With PBE+D3(BJ), we obtain for the point defect I_Se in In₂SeS (R3m) (1-in-7 replacement) a lattice constant a of 3.985 Å, a lattice constant c of 24.68 Å, a mean distance from the doped site to its 3 nearest neighbours of 2.965 Å and a change in volume per atom of 1.536 %.